{"compound": "methylated a-SiO2 slab modeling SiOCH, bearing 2.8 Si-CH3 groups and 1.4 OH groups per nm²", "system": "reaction C-H* + RuO4 → C-(RuO4·H)* at a full inhibitor layer of butanoic acid (bound by nPrCOOH + OH* → C4H7O2* + H2O; 0.7 per nm²), A = 1.45 nm² per cell", "method": "r²SCAN+rVV10", "remark": "one patch of a glass that a learned potential made; the slab may have a lower form", "reacting H-O distance at the transition state [angstrom]": 1.13, "reacting O-C distance at the transition state [angstrom]": 2.29, "reacting C-H distance at the transition state [angstrom]": 1.47}
{"compound": "amorphous phase of InGaZnO4 (270 K/ps quench)", "system": "Ga atom (bonded to 5 O at 1.91 to 1.98 Å), quenched structure 5, no defects", "method": "LAK on r²SCAN geometries", "remark": "such values missed their lab check; a learned potential made the glass", "quadrupole interaction constant C_Q of the ⁷¹Ga nucleus [MHz]": 20.3}
{"compound": "bare Si(100), with buckled dimers (p(2×2))", "system": "surface Si atom (bonded to 3 Si, and to Si of the adsorbate; 0.3 Å below the adsorbate-free surface's top heavy atom) beside reacted SiH3Cl (split into SiH3 (on Si) and Cl (on Si)), coverage 0.85 per nm²", "method": "PBEsol ΔSCF on r²SCAN+rVV10 geometries", "remark": "its lab check passed, but had no case like this; other products may be lower", "binding energy Eb of the silicon 2p3/2 level with respect to the vacuum level of the surface without adsorbates (calibrated to one measured line) [eV]": 104.46, "Si 2p3/2 chemical shift referenced to the substrate's own Si 2p3/2 line [eV]": 0.12}
{"compound": "the gas-phase ion-pair formation e⁻ + PbOCl → PbO⁺ + Cl⁻ + e⁻", "method": "ωB97M-V//ωB97X-D3(BJ)", "remark": "not checked against measurements", "Eth (thermochemical, 0 K) [eV]": 7.44}
{"compound": "bare Ru(0001)", "system": "C atom (in C6H6N; bonded to H and 2 C, and to Ru of the surface; C-C 1.43 to 1.44 Å, C-surface Ru 2.49 Å; one of 2 alike) of the adsorbed product of the step aniline → NHPh* + H* (aniline dissociates at a bond to H), coverage 0.99 per nm²", "method": "PBEsol ΔSCF on r²SCAN+rVV10 geometries", "remark": "not checked against measurements; the product may have lower forms", "C 1s core-electron binding energy shift (ΔCEBE) relative to C attached to H and 2 C in an isolated aniline molecule (adjacent heavy atoms at 1.39 and 1.40 Å), after adding the adsorbate-free slab's work function [eV]": -0.17}
{"compound": "amorphous Al2O3 with 7.2 OH per nm²", "system": "C atom (bonded to H and 2 C; one of 5 alike) of intact adsorbed benzaldehyde, coverage 0.90 per nm²", "method": "r²SCAN ΔSCF on r²SCAN+rVV10 geometries", "remark": "not checked against measurements; one small patch, and a learned potential made the glass; the surface is metastable, as it has a lower form", "initial-state part of the C 1s shift (relative to C bonded to H and 2 C in gaseous benzaldehyde, 1.39 and 1.39 Å from its heavy neighbours) [eV]": 0.77}
{"compound": "baddeleyite-type HfO2", "system": "molybdenum interstitial, N↑ − N↓ equivalent to 2 μB at q = +4 and 1 μB at q = +3", "method": "hybrid DFT (HSE06)", "remark": "the spin is unsure; an unsure charge correction", "(+4/+3) defect level above the top of the valence band [eV]": 1.92, "(+4/+3) defect level below the bottom of the conduction band [eV]": 3.80}
{"compound": "isolated slab with 6 metal-atom layers built from bulk P42/nmc ZrO2 in the (110) orientation", "system": "indexed with a = 3.6 Å, b = 3.6 Å, c = 5.2 Å, clean slab biaxially strained by -3%", "method": "r²SCAN+rVV10", "remark": "not checked against measurements; it may have no barrier to the lower form; only metastable", "surface stress f along the 4.93 Å cell axis (f > 0 for tension) [N/m]": 5.19, "surface stress perpendicular to the 4.93 Å cell edge (tensile positive) [N/m]": 6.43, "absolute shear surface stress along the 4.93 Å lattice vector [N/m]": 0.04}
{"compound": "loss of one Cl atom from adsorbed Al(CH3)Cl2 to the Mo(110) surface, leaving Al(CH3)Cl* and Cl*", "method": "r²SCAN+rVV10//rev-vdW-DF2", "remark": "the same calculation in rev-vdW-DF2 missed its lab check; no saddle, as the path falls straight to the products; a reactant or product has no intact minimum; further bonds break past the saddle", "apparent barrier along the proposed path, referenced to the gas-phase reactant [eV]": -2.75}
{"compound": "Al(CH3CH(CH2)CH3)I(ad) dissociation to Al(CH3CH(CH2)CH3)(ad) + I(ad) over Al3Sc(111) (Al/Sc termination)", "method": "harmonic transition-state theory on optB88-vdW//rev-vdW-DF2", "remark": "the same calculation in rev-vdW-DF2 missed its lab check on barriers", "log10(k1/s⁻¹), forward step, T = 200 °C": 11.9, "log10(k1/s⁻¹), forward step, T = 300 °C": 12.1, "log10(k1/s⁻¹), forward step, T = 400 °C": 12.1, "log10 of the reverse rate constant in s⁻¹ at 300 °C, per site at unit coverages": 11.3}